First-principles data

We ran r2SCAN+rVV10 on mullite-type Bi₂Al₄O₉(001)/orthorhombic LaAsTe(001) and found that its work of separation is 1.06 J m-2, its minimum distance across the interface d_min is 2.30 angstrom and its interface dipole potential is -0.71 eV.
We ran r2SCAN+rVV10 on monoclinic Ta₂Te₃(20-1)/cubic Ir(111) and found that its work of separation is 1.38 J m-2, its minimum distance across the interface d_min is 2.57 angstrom and its interfacial contact potential is -0.77 eV.
We ran r2SCAN+rVV10 on β′-NbRu(101)/rock-salt NaH(100) (remark: this method failed a lab check: work of separation) and found that its work of separation is 1.20 J m-2.
We ran r2SCAN+rVV10 on hexagonal perovskite Ba₅Ta₄O₁₅(0001)/orthorhombic LaYO₃(110) and found that its work of separation is 1.36 J m-2, its minimum distance across the interface d_min is 2.46 angstrom and its interface dipole potential is -0.30 eV.
We ran r2SCAN+rVV10 on Fd-3m ZnRh2O4(100) on Cmcm SnSe(010) and found that its work of separation is 1.64 J m-2, its minimum distance across the interface d_min is 2.04 angstrom and its interface dipole potential is 0.75 eV.
When cubic TiIr₃(100)/orthorhombic SrZrO₃(101) is calculated with r2SCAN+rVV10 (remark: this method failed a lab check: work of separation), the work of separation is 2.02 J m-2.
When P4/nmm ThOS(001) on Fd-3m Co3O4(100) is calculated with r2SCAN+rVV10, the work of separation is 2.49 J m-2, the minimum distance across the interface d_min is 2.21 angstrom and the interface dipole potential is -0.12 eV.
We ran r2SCAN+rVV10 on cubic BeSe(110)/tetragonal AlInAs₂(100) [zincblende (110)] and found that its work of separation is 0.25 J m-2, its minimum distance across the interface d_min is 2.25 angstrom and its interface dipole potential is -0.21 eV.